DFT-HSE06 gives Sb on Se's site in Zn4SeS3 (P-43m) (an ordered alloy, with the pure elements as reservoirs) (remark: an unsure finite-size correction; not checked against measurements) an E$_{form}$ at the VBM (q = +5) of 2.10 eV.

r2SCAN with HSE06 band edges predicts that a W$_{i}$ center in zinc-blende aluminium phosphide (optimal growth conditions for doping, W at 0 eV on a chemical-potential scale where the pure element is 0) (remark: a lower state may be missing; not checked against measurements) has an E$_{form}$ at the VBM (q = +2) of 1.97 eV, an E$_{form}$ at the VBM (q = +1) of 2.72 eV, an E$_{form}$ at the VBM (q = 0) of 4.07 eV and a defect formation energy at mid-gap of 3.86 eV.

r2SCAN with HSE06 band edges + a polaron self-interaction correction predicts that Zn on Ba's site in tetragonal BaTiO3 (P4mm) (in the growth that favours it most, with chemical potentials relative to the elements of -2.18 eV for Zn and -5.78 eV for Ba) (remark: the perfect host is probably unstable at 0 K; not converged with the cell's size; not checked against measurements) has an E$_{form}$ at the VBM (q = +1) of 0.96 eV.

r2SCAN+rVV10 with HSE06 band edges predicts that a Mg$_{Ge}$ center in alpha-germanium monotelluride (R3m, no. 160) (optimal growth conditions for doping, Mg at -1.98 eV and Ge at 0 eV on a chemical-potential scale where the pure elements are 0) (remark: not checked against measurements) has an E$_{form}$ at the VBM (q = 0) of 0.36 eV and a defect formation energy at mid-gap of 0.36 eV.

r2SCAN+rVV10 with HSE06 band edges gives a Ni$_{i}$ center in indium(III) phosphide (InP) (optimal growth conditions for doping, Ni at -0.51 eV on a chemical-potential scale where the pure element is 0) (remark: a lower state may be missing; the defect may not keep this charge in a larger cell; not checked against measurements) an E$_{form}$ at the VBM (q = +3) of 1.76 eV.

r2SCAN+rVV10 with HSE06 band edges predicts that a Sn$_{Te}$ center in cadmium(II) telluride (CdTe) (optimal growth conditions for doping, Sn at 0 eV and Te at -1.03 eV on a chemical-potential scale where the pure elements are 0) (remark: not checked against measurements) has an E$_{form}$ at the VBM (q = +3) of 1.41 eV, an E$_{form}$ at the VBM (q = +2) of 1.01 eV, an E$_{form}$ at the VBM (q = +1) of 1.56 eV, an E$_{form}$ at the VBM (q = 0) of 1.97 eV, an E$_{form}$ at the VBM (q = -2) of 4.38 eV and a defect formation energy at mid-gap of 1.97 eV.

r2SCAN+rVV10 with HSE06 band edges gives Au on Mo's site in 2H-MoS2 (P63/mmc) (in the growth that favours it most, with chemical potentials relative to the elements of -0.18 eV for Au and -2.97 eV for Mo) (remark: not checked against measurements) an E$_{form}$ at the VBM (q = +1) of 4.12 eV, an E$_{form}$ at the VBM (q = 0) of 4.25 eV, an E$_{form}$ at the VBM (q = -1) of 5.02 eV and a defect formation energy at mid-gap of 4.25 eV.

r2SCAN+rVV10 with HSE06 band edges gives a Cr$_{As}$ center in arsenic(III) selenide (As$_{2}$Se$_{3}$) (C2/m, no. 12) (Wyckoff position 4i, 6-fold coordinated by Se at 2.68 Å on average, chemical potentials chosen to minimize the formation energy, μ_Cr = -1.87 eV and μ_As = 0 eV referenced to the elements) (remark: a lower state may be missing; not checked against measurements) an E$_{form}$ at the VBM (q = +3) of 0.89 eV.

r2SCAN+rVV10 with HSE06 band edges predicts that a W$_{i}$ center in h-boron nitride (optimal growth conditions for doping, W at 0 eV on a chemical-potential scale where the pure element is 0) (remark: a lower state may be missing; not checked against measurements) has an E$_{form}$ at the VBM (q = +1) of 3.79 eV, an E$_{form}$ at the VBM (q = 0) of 6.50 eV, an E$_{form}$ at the VBM (q = -1) of 12.04 eV, an E$_{form}$ at the VBM (q = -2) of 18.40 eV and a defect formation energy at mid-gap of 6.50 eV.

r2SCAN with HSE06 band edges gives a Co$_{Ga}$ center in IGZO (ZnInGaO$_{4}$) (R3m, no. 160) (optimal growth conditions for doping, Co at -2 eV and Ga at -3.76 eV on a chemical-potential scale where the pure elements are 0) (remark: not checked against measurements) an E$_{form}$ at the VBM (q = +1) of -0.32 eV, an E$_{form}$ at the VBM (q = 0) of 0.85 eV, an E$_{form}$ at the VBM (q = -1) of 3.33 eV and a defect formation energy at mid-gap of 0.85 eV.

r2SCAN+rVV10 with HSE06 band edges predicts that a N$_{i}$ center in 2H-molybdenum(IV) selenide (optimal growth conditions for doping, N at -1.03 eV on a chemical-potential scale where the pure element is 0) (remark: a lower state may be missing; not checked against measurements) has an E$_{form}$ at the VBM (q = 0) of 3.56 eV, an E$_{form}$ at the VBM (q = -1) of 4.21 eV and a defect formation energy at mid-gap of 3.51 eV.

r2SCAN with HSE06 band edges gives a F$_{i}$ center in lead zirconate titanate 50/50 (Pb$_{2}$ZrTiO$_{6}$) (R3m, no. 160) (optimal growth conditions for doping, F at -3.17 eV on a chemical-potential scale where the pure element is 0) (remark: a lower state may be missing; not checked against measurements) an E$_{form}$ at the VBM (q = -1) of 3.62 eV and a defect formation energy at mid-gap of 1.68 eV.

DFT-HSE06 predicts that a Cl$_{Ge}$ center in germanium (Ge) (using elemental reference phases for the atomic chemical potentials) (remark: an unsure finite-size correction; not converged with the cell's size; not checked against measurements) has an E$_{form}$ at the VBM (q = -1) of 2.93 eV.

r2SCAN+rVV10 with HSE06 band edges + a hydrogenic model with r2SCAN's band mass predicts that a B$_{Cd}$ center in hexagonal cadmium(II) selenide (optimal growth conditions for doping, B at -0.15 eV and Cd at -1.13 eV on a chemical-potential scale where the pure elements are 0) (remark: not checked against measurements) has an E$_{form}$ at the VBM (q = 0) of 1.93 eV.

r2SCAN with HSE06 band edges predicts that a Cu$_{Hf}$ center in polar orthorhombic hafnium dioxide (Pca2$_{1}$, no. 29) (optimal growth conditions for doping, Cu at -0.47 eV and Hf at -9.15 eV on a chemical-potential scale where the pure elements are 0) (remark: not checked against measurements) has an E$_{form}$ at the VBM (q = -2) of 6.43 eV, an E$_{form}$ at the VBM (q = -3) of 10.28 eV and a defect formation energy at mid-gap of 0.35 eV.

r2SCAN with HSE06 band edges gives a Mo$_{i}$ center in cubic boron monoarsenide (F$\bar{4}$3m, no. 216) (optimal growth conditions for doping, Mo at -0.86 eV on a chemical-potential scale where the pure element is 0) (remark: a lower state may be missing; not checked against measurements) an E$_{form}$ at the VBM (q = +2) of 5.55 eV, an E$_{form}$ at the VBM (q = +1) of 5.63 eV, an E$_{form}$ at the VBM (q = 0) of 6.20 eV, an E$_{form}$ at the VBM (q = -1) of 8.34 eV and a defect formation energy at mid-gap of 6.20 eV.